DFT results

When AgLi2LaBi2 in P-3m1 is calculated with optB88-vdW (remark: without LO-TO splitting), the highest optical phonon frequency at Γ is 335 cm^-1.